Simulation summary

| crystal | case | theory | remark | hafnium 4f7/2 ionisation energy referred to the adsorbate-free surface's vacuum level after calibration against a single measured line [eV] |
|---|---|---|---|---|
| fluorinated monoclinic HfO2(-111), with 18.3 F per nm² | Hf atom (bonded to 4 Cl, and to 2 F of the surface) of intact adsorbed HfCl4, coverage 0.76 per nm² | HSE06 ΔSCF on r²SCAN+rVV10 geometries | its lab check passed, but had no case like this; the surface is metastable, as it has a lower form; partly dissociated, with a bond stretched by over 18%; its calibration, in a metal, may not carry over; a bond of the surface opens; less sure for a transition metal in a compound | 23.72 |